First-principles data

1. tetragonal B2PbTe4 in #97: PBEsol frequency of the lowest Γ-point optical mode (negative values denote imaginary frequencies) 10.65 cm-1
2. cubic Cu3Nb in #221: r2SCAN (remark: doubtful) frequency of the lowest Γ-point optical mode (negative values denote imaginary frequencies) 105.2 cm-1
3. monoclinic Mg2Pb5S5Se2 in #8: PET-OMat-S (machine-learned potential) frequency of the lowest Γ-point optical mode (negative values denote imaginary frequencies) 33.85 cm-1
4. monoclinic C18H10Cl2N2O4 in #14, P = 6 GPa: r2SCAN+D3(BJ) frequency of the lowest Γ-point optical mode (negative values denote imaginary frequencies) 57.79 cm-1
5. tetragonal Ge2Pt2Y in #129, P = 6 GPa: r2SCAN (remark: doubtful: the cell's symmetry or starting geometry may have kept it from a lower structure) frequency of the lowest Γ-point optical mode (negative values denote imaginary frequencies) 54.20 cm-1
6. Hf3Ga2 in P4/mbm: PET-OMat-S (machine-learned potential) frequency of the lowest Γ-point optical mode (negative values denote imaginary frequencies) 79.60 cm-1
7. Pd2Co3Pt2Ni in I-4m2: EAM (force field) frequency of the lowest Γ-point optical mode (negative values denote imaginary frequencies) 91.44 cm-1
8. orthorhombic Ir3MnPd in #44: MACE-MPA-0 (machine-learned potential) (remark: not the ground state) frequency of the lowest Γ-point optical mode (negative values denote imaginary frequencies) 80.08 cm-1
9. orthorhombic Al6As5GaP2 in #44: PET-OMAD-S (machine-learned potential) frequency of the lowest Γ-point optical mode (negative values denote imaginary frequencies) 52.25 cm-1
10. hexagonal Co3FeNi3 in #176: PBEsol frequency of the lowest Γ-point optical mode (negative values denote imaginary frequencies) 169.5 cm-1
11. monoclinic Mg5S4SeTeZn in #6: PET-MAD-S 1.6 (machine-learned potential) frequency of the lowest Γ-point optical mode (negative values denote imaginary frequencies) 49.68 cm-1
12. orthorhombic BrI2K3 in #44: PET-OMat-S (machine-learned potential) frequency of the lowest Γ-point optical mode (negative values denote imaginary frequencies) 18.69 cm-1
13. tetragonal AlHgZr2 in #123: PBEsol frequency of the lowest Γ-point optical mode (negative values denote imaginary frequencies) 85.89 cm-1
14. trigonal AsGa6P2Sb3 in #156: SevenNet-l3i5 (machine-learned potential) frequency of the lowest Γ-point optical mode (negative values denote imaginary frequencies) 29.45 cm-1
15. monoclinic AlGa2PTe3 in #8: PBEsol frequency of the lowest Γ-point optical mode (negative values denote imaginary frequencies) 32.91 cm-1
16. SrCu3Si4O12 in Im-3: MACE-MPA-0 (machine-learned potential) frequency of the lowest Γ-point optical mode (negative values denote imaginary frequencies) 151.2 cm-1
17. tetragonal BGaN2 in #115: PBEsol frequency of the lowest Γ-point optical mode (negative values denote imaginary frequencies) 336.6 cm-1, average high-frequency dielectric constant 5.481, directionally averaged long-wavelength refractive index 2.341, birefringence (ne − no) 0.074
18. trigonal Pt7Rh2 in #162: SevenNet-0 (machine-learned potential) frequency of the lowest Γ-point optical mode (negative values denote imaginary frequencies) 44.89 cm-1
19. hexagonal close-packed Ru: BLYP frequency of the lowest Γ-point optical mode (negative values denote imaginary frequencies) 177.8 cm-1
20. Mg3CdWO6 in R3m: PET-OMat-S (machine-learned potential) frequency of the lowest Γ-point optical mode (negative values denote imaginary frequencies) 44.83 cm-1
21. monoclinic Cu3La2O6Y in #12: MACE-MPA-0 (machine-learned potential) frequency of the lowest Γ-point optical mode (negative values denote imaginary frequencies) 52.23 cm-1
22. triclinic GaO4Ta in #1: PET-MAD-S 1.6+D3(BJ) (machine-learned potential) frequency of the lowest Γ-point optical mode (negative values denote imaginary frequencies) 73.98 cm-1
23. trigonal La9Ru2Sn3 in #164: PET-OMat-S (machine-learned potential) frequency of the lowest Γ-point optical mode (negative values denote imaginary frequencies) 10.33 cm-1
24. fluorite-type NiSi2, biaxial ε∥ = -1.5%, (001) plane: r2SCAN frequency of the lowest Γ-point optical mode (negative values denote imaginary frequencies) 312.9 cm-1